Formula	Space group	Case	Method	Result
SrCaZnN2	Cmcm	-	optB88-vdW	electron effective mass 0.34 m_0
NbW	No. 65	(100) face, 9.6 Å thin film	PBEsol	surface energy σ 3.68 J/m^2